Calculated properties

DD-PBE0 on HSE06 geometries predicts that N on O's site next to a vacancy of Y in cubic Y2O3 [Ia-3] (charge -3, spin 1/2, on the Y site with 6 O at a mean 2.28 Å, about C1 symmetry, nucleus: Y with 5 O at 2.12 to 2.40 Å and 1 N at 2.31 Å, 2.31 Å from the atom with the most spin) (remark: the isotropic part lacks core polarization) has an isotropic ⁸⁹Y hyperfine coupling a of -0.18 MHz and an axial ⁸⁹Y hyperfine coupling b (A∥ = a + 2b) of -1.74 MHz.
DD-PBE0 on HSE06 geometries predicts that an Y–La defect pair (Y_Zr–La_Zr) in ZrSiO4 [I41/amd] (charge 0, spin 1, about C1 symmetry, nucleus: Y with 8 O at 2.20 to 2.62 Å, part of the defect, 6.04 Å from the atom with the most spin) (remark: the defect's images may have set the spin's place; the isotropic part lacks core polarization) has an isotropic ⁸⁹Y hyperfine coupling a of 4.45 MHz and an axial ⁸⁹Y hyperfine coupling b (A∥ = a + 2b) of -0.89 MHz.
HSE06 predicts that Y on C's site in C [Fd-3m] (charge 0, spin 1/2, about Cs symmetry, nucleus: Y with 12 C at 1.94 to 2.65 Å, part of the defect, 1.94 Å from the atom with the most spin) (remark: hardly checked against measurements for such a metal; the orbital term is left out, and may be large; the isotropic part lacks core polarization) has an isotropic ⁸⁹Y hyperfine coupling a of 10.4 MHz and an axial ⁸⁹Y hyperfine coupling b (A∥ = a + 2b) of -22.6 MHz.
HSE06 predicts that a vacancy–Y defect pair (V_Al–Y_Al) in alpha-Al2O3 (charge 0, spin 1/2, about C1 symmetry, nucleus: Y with 7 O at 2.09 to 2.83 Å, part of the defect, 7.11 Å from the atom with the most spin) (remark: a lower, rearranged state exists; the isotropic part lacks core polarization) has an isotropic ⁸⁹Y hyperfine coupling a of -0.03 MHz and an axial ⁸⁹Y hyperfine coupling b (A∥ = a + 2b) of -0.02 MHz.
DD-PBE0 on HSE06 geometries gives Si on Hf's site next to Y on Hf's site in HfSiO4 [I41/amd] (charge -2, spin 1/2, about C1 symmetry, nucleus: Y with 8 O at 2.18 to 2.39 Å, part of the defect, 3.2 Å from the atom with the most spin) (remark: the isotropic part lacks core polarization) an isotropic ⁸⁹Y hyperfine coupling a of -0.95 MHz and an axial ⁸⁹Y hyperfine coupling b (A∥ = a + 2b) of -0.14 MHz.
r2SCAN on HSE06 geometries predicts that an Y–Ga defect pair (Y_Hf–Ga_Hf) in ZrHfO4 [Pc] (polar orthorhombic phase, Hf and Zr in alternate (001) planes, charge -1, spin 1/2, about C1 symmetry, nucleus: Y with 7 O at 2.15 to 2.52 Å, part of the defect, 2.52 Å from the atom with the most spin) (remark: a lower, rearranged state exists; the isotropic part lacks core polarization) has an isotropic ⁸⁹Y hyperfine coupling a of -0.01 MHz and an axial ⁸⁹Y hyperfine coupling b (A∥ = a + 2b) of -1.22 MHz.
DD-PBE0 on HSE06 geometries gives Y on Zr's site next to interstitial H in monoclinic ZrO2 [P21/c] (charge +1, spin 1/2, about C1 symmetry, nucleus: Y with 7 O at 2.16 to 2.47 Å, part of the defect, 2.47 Å from the atom with the most spin) (remark: a lower, rearranged state exists; the isotropic part lacks core polarization) an isotropic ⁸⁹Y hyperfine coupling a of -0.46 MHz and an axial ⁸⁹Y hyperfine coupling b (A∥ = a + 2b) of -1.97 MHz.
HSE06 gives an Y–Sr defect pair (Y_La–Sr_La) in hexagonal La2O3 (charge 0, spin 1/2, about C1 symmetry, nucleus: Y with 6 O at 2.21 to 2.47 Å, part of the defect, 2.42 Å from the atom with the most spin) (remark: a lower, rearranged state exists; the isotropic part lacks core polarization) an isotropic ⁸⁹Y hyperfine coupling a of 10.7 MHz and an axial ⁸⁹Y hyperfine coupling b (A∥ = a + 2b) of 0.29 MHz.